[r2SCAN+D3(BJ)+SOC] Ag2HgGeTe4 (I-4), +1.5% (001) biaxial strain: energy difference ΔE with respect to the unstrained lattice = 1.552 meV/atom, avg. in-plane stress (+ = tension) = 0.521 GPa
[DFT-r2SCAN] K2PdO2 (Cmc21): mean atomic volume = 16.5 Å3/atom
[SevenNet-0 (machine-learned potential)] SrAu2Sn (R-3m): mean atomic volume = 26.2 Å3/atom
[PET-MAD-S 1.6 (machine-learned potential)] Ca4AsSeSCl (I-4m2), +1% axial strain in the [100] direction: mean atomic volume = 25.5 Å3/atom
[DFT-HSE06] HfTiSi (P4/nmm), +0.8% axial strain in the [110] direction: theoretical band-gap energy = 0.00 eV
[vdW-DF3-opt1] CuInSn (P42/mmc) (remark: doubtful: it includes the strain energy of another functional's geometry): relative energy E_rel (reference: F-43m structure) = -1.85 meV/atom
[DFT-r2SCAN] BeMg3Te4 (Cm), -1% axial strain in the [010] direction: energy difference ΔE with respect to the unstrained lattice = 0.459 meV/atom, uniaxial stress (tension positive) = -0.484 GPa
[DFT-PBEsol] Al8CuIr3 (P422): mean atomic volume = 15.5 Å3/atom
[DFT-r2SCAN] YNiP2 (I-4m2): mean atomic volume = 16.6 Å3/atom
[AK13] CdZn3O4 (P-4m2): electron band mass = 0.24 m0
[PET-OMAD-S+D3(BJ) (machine-learned potential)] wurtzite gallium monoarsenide (P63mc): minimum optical phonon frequency ω_min at the Γ point (imaginary modes negative) = 49.05 1/cm
[PET-OMAD-S (machine-learned potential)] Mg2CdZnS4 (I-42m): bulk modulus B = 62 GPa
[DFT (LDA)] HfVF6 (Fm-3m), in the HfNbF6 lattice: maximum atom-resolved spin moment = 2.655 Bohr magnetons
[AM05] Au4CuSi (P4/mmm): average DOS within approximately ±0.2 eV of the Fermi level = 0.363 states/eV per atom
[HSE12s+SOC] CdHg4S2Se3 (Imm2): theoretical band-gap energy = 0.33 eV
[r2SCAN+rVV10] BeCd3Se2Te2 (Pmm2): hole conductivity effective mass (directional harmonic mean) = 0.252 m0